Computed values

Within HSE, Pt_Si–Te_Si in Si (silicon) (charge +1, spin 1/2, about Cs symmetry, nucleus: Si with 4 Si at 2.34 to 2.36 Å, 5.92 Å from the atom with the most spin) (remark: rough, as it's sensitive to the k-mesh; the isotropic part lacks core polarization) is found to have an eigenvalue of A(²⁹Si) closest to zero of -7.48 MHz, an intermediate-magnitude principal value of the ²⁹Si hyperfine tensor of -7.64 MHz and a largest-magnitude principal value of the ²⁹Si hyperfine tensor of -14.2 MHz.
Within HSE, Al_Si–Al_Si in beta-silicon nitride [P6_3/m] (charge -1, spin 1/2, about Cs symmetry, nucleus: Si with 4 N at 1.69 to 1.75 Å, 4.4 Å from the atom with the most spin, mean of 2 alike) (remark: the isotropic part lacks core polarization) is found to have an eigenvalue of A(²⁹Si) closest to zero of 0.53 MHz, an intermediate-magnitude principal value of the ²⁹Si hyperfine tensor of 0.92 MHz and a largest-magnitude principal value of the ²⁹Si hyperfine tensor of 1.00 MHz.
Within HSE, O_C–Si_C in 4H-silicon carbide (4H polytype, charge +1, spin 1/2, on the hexagonal site of C and the quasi-cubic site of C, about Cs symmetry, nucleus: Si with 4 C at 1.85 to 1.88 Å, 2.93 Å from the atom with the most spin, mean of 2 alike) (remark: this charge is never the stable one; the isotropic part lacks core polarization) is found to have an eigenvalue of A(²⁹Si) closest to zero of -30.4 MHz, an intermediate-magnitude principal value of the ²⁹Si hyperfine tensor of -31.3 MHz and a largest-magnitude principal value of the ²⁹Si hyperfine tensor of -36.6 MHz.